Pd7Zn in I4/mmm, No. 139 by r2SCAN+SOC → density of states within about 0.2 eV of the Fermi level 1.204 states/eV per atom
PbCdSn2S4 in C2/m, No. 12 by PET-OMat-S (machine-learned potential) → volume 24.9 Å³ per atom